DFT results

## Ti₂Ta₃Si₄ [No. 14]
r2SCAN results
mean distance from the Ti site to its 7 nearest neighbours: 2.772 Å

## potassium ferrate(V) (K₃FeO₄) [No. 139]
LDA results
remark: doubtful: the gap is so narrow that the bands may be crossed or inverted
calculated band gap: 0.09 eV

## MnPdP [No. 189]
SevenNet-l3i5 (machine-learned potential) results
remark: not the ground state
formation energy: -0.40 eV/atom

## HfZrI₄Cl₂ [No. 5], +1% biaxial strain in the (001) plane
r²SCAN+D3(BJ) results
volume: 36.1 Å³/atom

## Ta₃VMn₄Co₈ [No. 221]
PBEsol results
lattice constant a: 5.825 Å
density: 10.79 g/cm³
mean distance to the nearest neighbour: 2.496 Å
shortest distance from Co to its first shell of neighbours: 2.469 Å
longest distance from Co to its first shell of neighbours: 2.974 Å

## BiSb₅S₂Te₇ [No. 8]
LDA results
remark: doubtful: the gap is so narrow that the bands may be inverted
hole mass (harmonic mean over directions): 0.221 m_e

## Sc₄PAsBi₂ [No. 10], -3% biaxial strain in the (010) plane, other dimensions held
PBEsol results
density of states within about 0.2 eV of the Fermi level: 0.324 states/eV per atom
energy relative to the unstrained cell: 25.34 meV/atom
mean in-plane stress, positive in tension: -6.434 GPa

## tantalum phosphide (TaP) [No. 109], +1.5% biaxial strain in the (100) plane
PBEsol results
volume: 15.7 Å³/atom

## Cu₂MnI₄ [No. 42]
PBEsol results
largest spin moment on one atom: 4.099 μB

## Zr₂Ta₃NbN₂ [No. 99], -1.6% biaxial strain in the (001) plane
PET-OMat-S (machine-learned potential) results
volume: 15.2 Å³/atom

## carbon ditelluride (CTe₂) [No. 64], at 4 GPa
LDA results
density of states within about 0.2 eV of the Fermi level: 0.257 states/eV per atom
shear modulus (Hill average): 15.27 GPa
Young's modulus (Hill average): 38.53 GPa

## PbTeWO₆ [No. 143]
HSE06 results
formation energy: -1.55 eV/atom